According to HSE06, YSc₂InN₄(1 1 0) surface (Imma, no. 74) (9.2 Å film) has an EA of 1.96 eV.